Q: What does r²SCAN+rVV10 give for triclinic C14H11ClN2OS (space group P-1, triclinic)?
A: The distance to the convex hull is 238 meV atom⁻¹, the cohesive energy Ec is 5.11 eV per atom and the density is 1.54 g/cm³.